Computed values

r2SCAN meta-GGA predicts that the (0001) surface of La$_2$ZnSnO$_6$ [#148] (outermost layer a half-occupied layer of Zn, subsurface LaO$_3$) has an out-of-plane displacement of outer zinc atoms (positive away from the slab centre) of -0.51 Å. r2SCAN meta-GGA predicts that the (0 0 1) surface of Sc$_3$CuS [#63] (outermost layer a half-occupied layer of ScCu, subsurface Sc) has an out-of-plane displacement of outer scandium atoms (positive away from the slab centre) of -0.09 Å and an out-of-plane displacement of outer copper atoms (positive away from the slab centre) of -0.44 Å. r2SCAN meta-GGA gives the (1 0 0) surface of YCoGe [#62] (outermost layer Ge, subsurface Co) an out-of-plane displacement of outer germanium atoms (positive away from the slab centre) of -0.01 Å. r2SCAN meta-GGA gives the (0 0 1) surface of Mg$_2$Au$_3$Zn [#123] (outermost layer a half-occupied layer of Zn, subsurface Au) an out-of-plane displacement of outer zinc atoms (positive away from the slab centre) of -0.34 Å. r²SCAN+U predicts that the (0 1 0) surface of V$_3$O$_5$F$_3$ [#9] (outermost layer F, subsurface F and 2 O) has an out-of-plane displacement of outer fluorine atoms (positive away from the slab centre) of -0.17 Å. r2SCAN meta-GGA predicts that the (100) surface of BiAlS2 [C2/c] (ending in half a plane of Bi over S) has an out-of-plane displacement of outer bismuth atoms (positive away from the slab centre) of -0.36 Å. r²SCAN+U predicts that the (1 0 0) surface of ZnInVF$_6$ [#5] (outermost layer a half-occupied layer of F, subsurface a half-occupied layer of F and F) has an out-of-plane displacement of outer fluorine atoms (positive away from the slab centre) of -0.29 Å. r2SCAN meta-GGA predicts that the (10-11) surface of YZrAs$_2$ [#166] (outermost layer a half-occupied layer of Y, subsurface As) has an out-of-plane displacement of outer yttrium atoms (positive away from the slab centre) of -0.21 Å. r2SCAN meta-GGA predicts that the (111) surface of LaSF [P4/nmm] (ending in La over S) has an out-of-plane displacement of outer lanthanum atoms (positive away from the slab centre) of -0.32 Å. r2SCAN meta-GGA gives the (110) surface of Zr3Al2O [P4132] (ending in half a plane of Zr2O2 over Zr) an out-of-plane displacement of outer oxygen atoms (positive away from the slab centre) of -0.24 Å and an out-of-plane displacement of outer zirconium atoms (positive away from the slab centre) of -0.22 Å. r2SCAN meta-GGA predicts that the (0 1 0) surface of GdNiIn$_2$ [#63] (outermost layer Gd, subsurface 2 In) has an out-of-plane displacement of outer gadolinium atoms (positive away from the slab centre) of -0.29 Å. r2SCAN meta-GGA predicts that a (001) slab of HoRu2SiC [Cmcm] (terminated by half a layer of HoSi, with Ru beneath) has an out-of-plane displacement of outer holmium atoms (positive away from the slab centre) of -0.32 Å and an out-of-plane displacement of outer silicon atoms (positive away from the slab centre) of -0.26 Å.